DFT results

1. Cd3HgS2Te2 in P3m1, +1% uniaxial strain along [0001]: HSEsol average volume per atom 29.3 Å³/atom
2. potassium barium titanium oxide (KBaTi$_2$O$_6$) in Pmm2: DFT-LDA (remark: doubtful) average volume per atom 12.0 Å³/atom
3. ordered Mg$_{0.75}$Zn$_{0.25}$O in Pm: hybrid DFT (HSE06) ΔH$_f$ -2.46 eV atom⁻¹
4. FePt in Fddd: hybrid DFT (HSE06) calculated band gap E$_g$ 0.00 eV [measured: FePt (P4/mmm): band gap 0 eV (metallic, no gap)]
5. Ti-V-Ni-Zn compound Ti$_3$VNiZn in Imm2: DFT-LDA (remark: doubtful: it includes the strain energy of another functional's geometry) energy relative to the composition-weighted average of Ti$_4$NiZn and V$_4$NiZn in their P4/mmm forms 52.60 meV per atom
6. sodium cadmium chloride (Na$_3$Cd$_2$Cl$_7$) in I4/mmm: vdW-DF-C09 direction-averaged hole mass m$_h$ (harmonic mean) 1.737 m_0
7. hcp Cd in P63/mmc, at 6 GPa: r2SCAN+SOC D(E) averaged from about 0.2 eV below to about 0.2 eV above E$_F$ 0.268 states/eV per atom
8. CaAl$_2$S$_4$ (calcium thioaluminate) in I422: PET-OMat-S (machine-learned potential) average volume per atom 22.3 Å³/atom